At the r2SCAN+rVV10 level, In3P2Sb [Imm2] shows a calculated band gap of 0.29 eV.
According to HSE06, a 2D form of ZrSeTe (on the lattice of MoSeTe) (remark: doubtful: this k-mesh is coarse for a metal) has a work function of 4.63 eV.
At the PBEsol level, L10 NiPt [P4/mmm] (remark: doubtful) shows an elastic constant C11 of 413.5 GPa, a Poisson's ratio (Hill average) of 0.318 and a longitudinal speed of sound in a polycrystal of 4.849 km/s.
At the r2SCAN level, jadeite (NaAlSi2O6) [C2/c, No. 15] (-0.75% biaxial strain in the (001) plane) shows a longest distance from Si to its first shell of neighbours of 1.641 Å and a strain normal to the (001) plane of 0.381 %.
At the PBE level, PbSnZr2O6 [P4/mmm] (remark: doubtful) shows an electron effective mass of 0.26 electron masses.
At the GFN1-xTB (tight binding) level, ordered GaP0.25As0.75 [Amm2, No. 38] (+3.6% uniaxial strain along [100]) shows a volume of 24.0 Å³ per atom.
According to LDA, GeSi3 [Fmm2] (-2% biaxial strain in the (100) plane) has an energy relative to the unstrained cell of 9.311 meV/atom and a mean in-plane stress, positive in tension of -3.503 GPa.
According to WC, MnFeCo3Ni3 [P-4m2, No. 115] has a density of states within about 0.2 eV of the Fermi level of 1.167 states/eV per atom, a spin polarisation near the Fermi level of 4.24 % and a largest spin moment on one atom of 2.604 μB.
At the PBE level, ordered SrZr0.5Hf0.5O3 [P4/mcc, No. 124] shows an energy relative to the I4/m order of 0.348 meV/atom.
According to rev-vdW-DF2, GaBNP [P3m1, No. 156] (at 1.5 GPa) has a volume of 12.9 Å³ per atom.
At the GW (G0W0 from PBE) level, ordered CuIn0.5Al0.5O2 [P2/m, No. 10] shows a calculated smallest direct gap of 2.194 eV.
According to HSE06@PBE, MgGeO2 [P4mm, No. 99] has a calculated band gap of 2.04 eV.
At the MACE-MPA-0 (machine-learned potential) level, SrNbO2Te [P4/mmm] (remark: without LO-TO splitting) shows a highest zone-center phonon of 286 cm⁻¹.
At the PBE level, Fe4O3S3 [R32, No. 155] (at 5 GPa) (remark: not the ground state) shows a volume of 11.1 Å³ per atom.
According to rev-vdW-DF2, Pt3TeSe5 [P31m, No. 157] (+1.5% uniaxial strain along [11-20]) has a lattice constant a of 6.645 Å, a lattice constant c of 5.003 Å, a density of 9.523 g/cm³, a mean distance to the nearest neighbour of 2.562 Å, a shortest distance from Se to its first shell of neighbours of 2.545 Å and a longest distance from Se to its first shell of neighbours of 2.581 Å.
At the PBE level, Hg3S2Te [P3m1, No. 156] shows a formation energy of -0.12 eV per atom.